{"formula": "MnFe2Co", "sg": "Cmmm", "xc": "GGA-PBEsol", "energy of formation [eV per atom]": 0.07}